formula & system & theory & remark & result \\
\hline
N in place of O at the 180° domain wall on (110) in polar orthorhombic (Pca21) Hf0.5Zr0.5O2 & with the tetragonal pattern reversed and the polar layers in register, cations ordered in planes that alternate along c, charge -1, defect at (0.25, 0.75, 0.25) of the non-polar parent's cell, 3-fold O site, one defect per 74 Å² of wall, wall moving with oxygen crossing the cation plane & LDA on r2SCAN+rVV10 geometries & not checked against measurements; depends on the cell's width; uncorrected for its images' field, which can attract the wall & energy barrier for the domain wall to step through the defect in the easier direction 0.240 eV; activation energy for the domain wall to step through the defect (harder direction) 0.315 eV; overall energy barrier for the domain wall to pass the defect, easier direction 0.335 eV; largest overall uphill energy for the domain wall to get past the defect, harder of the two directions 0.335 eV \\
Y in place of Ga at the 180° domain wall on (10-10) in wurtzite GaN & the zigzag inversion boundary IDB*, charge 0, one defect per 99 Å² of wall, wall moving held flat & r2SCAN on r2SCAN+rVV10 geometries & not checked against measurements & energy barrier for the domain wall to step through the defect in the easier direction 3.352 eV; activation energy for the domain wall to step through the defect (harder direction) 3.570 eV; overall energy barrier for the domain wall to pass the defect, easier direction 3.558 eV; largest overall uphill energy for the domain wall to get past the defect, harder of the two directions 3.578 eV; DW migration barrier, defect-free, same wall area 3.418 eV \\